Computed values

Nb2BO in R-3m
functional: DFT (PBEsol)
mean atomic volume: 11.7 Å³/atom